First-principles data

According to PBE0-D3(BJ)//ωB97X-D3(BJ), the reaction SiF(NH2)(g) → Si(NH2)(g) + F(g) (remark: not checked against measurements) has a BDE(0 K) of 6.11 eV.
According to LAK on r2SCAN geometries, an O atom (bonded to 3 In and 1 Ga; 3.55 Å from the defect) at interstitial H (charge -1; as H on metal; nearest metals In at 1.8 Å, In at 2.3 Å, Zn at 2.4 Å, Zn at 3.0 Å and Zn at 3.1 Å) in amorphous phase of In-Ga-Zn-O with 2:1:1 cation stoichiometry (remark: such values missed their lab check; a learned potential made the glass; usually not the lowest form at this charge) has a ¹⁷O quadrupolar coupling constant C_Q of 3.06 MHz.